{"compound": "an antiparallel bilayer of SnSe2 sliding from AbC AcB to AbC BaC stacking", "system": "under a vertical pressure of 1 GPa, sites lettered from the bottom, anions in capitals", "method": "rev-vdW-DF2", "remark": "not checked against measurements; sensitive to the choice of valence shells", "sliding barrier [meV per unit cell]": 38.57, "sliding barrier per area [meV/Å²]": 3.023, "peak interlayer shear stress [MPa]": 679}
{"compound": "parallel H-MoTe2 bilayer switching from AbA BcB to AbA CaC stacking by interlayer sliding", "system": "out-of-plane pressure of 8 GPa, stacking labeled bottom to top, anions in uppercase", "method": "optB86b-vdW", "remark": "not checked against measurements; sensitive to the choice of valence shells", "sliding barrier [meV per unit cell]": 94.20, "sliding barrier per area [meV/Å²]": 8.787, "peak interlayer shear stress [MPa]": 2158}
{"compound": "antiparallel HfSe2 homobilayer switching from AbC AcB to AbC BaC stacking by interlayer sliding", "system": "out-of-plane pressure of 8 GPa, stacking labeled bottom to top, anions in uppercase", "method": "optB86b-vdW", "remark": "not checked against measurements; sensitive to the choice of valence shells", "sliding barrier [meV per unit cell]": 60.09, "sliding barrier per area [meV/Å²]": 4.991, "peak interlayer shear stress [MPa]": 1159}
{"compound": "antiparallel PtS2 homobilayer switching from AbC AcB to AbC BaC stacking by interlayer sliding", "system": "out-of-plane pressure of 2 GPa, stacking labeled bottom to top, anions in uppercase", "method": "rev-vdW-DF2", "remark": "not checked against measurements; sensitive to the choice of valence shells", "sliding barrier [meV per unit cell]": 42.78, "sliding barrier per area [meV/Å²]": 3.928, "peak interlayer shear stress [MPa]": 964}
{"compound": "monolayer HfSe2 sliding on monolayer ZrSe2 from the antiparallel AbC AcB to the antiparallel AbC BaC configuration", "system": "stacking listed bottom to top, anions in uppercase, layers strained to a common in-plane lattice constant", "method": "r2SCAN+rVV10", "remark": "not checked against measurements", "sliding barrier (out of AbC AcB stacking) [meV per unit cell]": 14.14, "sliding barrier per area (out of AbC AcB stacking) [meV/Å²]": 1.149, "sliding barrier (out of AbC BaC stacking) [meV per unit cell]": 11.93, "peak interlayer shear stress (out of AbC AcB stacking) [MPa]": 259}
{"compound": "bilayer of α-In2Se3 (fourfold side down) sliding from AbBcA BcCaB to AbBcA CaAbC stacking", "system": "stacking sequence read from the bottom up, capital letters denote anions", "method": "LDA", "remark": "not checked against measurements; rough, as the gap is nearly or fully closed; a layer's own planes slip at some shifts, so it may keep its form only by symmetry; a change to the β form may be easier than sliding", "sliding barrier (out of AbBcA BcCaB stacking) [meV per unit cell]": 30.96, "sliding barrier per area (out of AbBcA BcCaB stacking) [meV/Å²]": 2.255, "sliding barrier (out of AbBcA CaAbC stacking) [meV per unit cell]": 17.38}
{"compound": "parallel-aligned 2L InSe under interlayer sliding from AbbA-BccB to AbbA-CaaC stacking", "system": "out-of-plane pressure of 1 GPa, stacking labeled bottom to top, anions in uppercase", "method": "rev-vdW-DF2", "remark": "not checked against measurements; sensitive to the choice of valence shells", "sliding barrier [meV per unit cell]": 31.94, "sliding barrier per area [meV/Å²]": 2.265, "peak interlayer shear stress [MPa]": 489}
{"compound": "antiparallel ZrSe2 homobilayer switching from AbC AcB to AbC BaC stacking by interlayer sliding", "system": "out-of-plane pressure of 2 GPa, stacking labeled bottom to top, anions in uppercase", "method": "rev-vdW-DF2", "remark": "not checked against measurements; sensitive to the choice of valence shells", "sliding barrier [meV per unit cell]": 25.09, "sliding barrier per area [meV/Å²]": 2.040, "peak interlayer shear stress [MPa]": 470}
{"compound": "bilayer of α-In2Se3-type Ga2Se3 (fourfold side down) sliding from AbBcA BaAcB to AbBcA CbBaC stacking", "system": "stacking sequence read from the bottom up, capital letters denote anions", "method": "rev-vdW-DF2", "remark": "not checked against measurements; rough, as the gap is nearly or fully closed; sensitive to the choice of valence shells; a change to the β form may be easier than sliding", "sliding barrier (out of AbBcA BaAcB stacking) [meV per unit cell]": 16.73, "sliding barrier per area (out of AbBcA BaAcB stacking) [meV/Å²]": 1.332, "sliding barrier (out of AbBcA CbBaC stacking) [meV per unit cell]": 16.18}
{"compound": "monolayer SnSe2 sliding on monolayer HfSe2 from the antiparallel AbC AcB to the antiparallel AbC BaC configuration", "system": "stacking listed bottom to top, anions in uppercase, layers strained to a common in-plane lattice constant", "method": "r2SCAN+rVV10", "remark": "not checked against measurements", "sliding barrier (out of AbC AcB stacking) [meV per unit cell]": 18.82, "sliding barrier per area (out of AbC AcB stacking) [meV/Å²]": 1.520, "sliding barrier (out of AbC BaC stacking) [meV per unit cell]": 9.53, "peak interlayer shear stress (out of AbC AcB stacking) [MPa]": 328}
{"compound": "a parallel bilayer of MoSe2 sliding from AbA BcB to AbA CaC stacking", "system": "under a vertical pressure of 8 GPa, sites lettered from the bottom, anions in capitals", "method": "optB86b-vdW", "remark": "not checked against measurements; sensitive to the choice of valence shells", "sliding barrier [meV per unit cell]": 66.76, "sliding barrier per area [meV/Å²]": 7.117, "peak interlayer shear stress [MPa]": 1872}
{"compound": "a bilayer of α-In2Se3-type In2S3 (fourfold side down) sliding from AbBcA BaAcB to AbBcA CbBaC stacking", "system": "sites lettered from the bottom, anions in capitals", "method": "rev-vdW-DF2", "remark": "not checked against measurements; rough, as the gap is nearly or fully closed; a layer's own planes slip at some shifts, so it may keep its form only by symmetry; sensitive to the choice of valence shells; a change to the β form may be easier than sliding", "sliding barrier (out of AbBcA BaAcB stacking) [meV per unit cell]": 21.06, "sliding barrier per area (out of AbBcA BaAcB stacking) [meV/Å²]": 1.607, "sliding barrier (out of AbBcA CbBaC stacking) [meV per unit cell]": 20.82}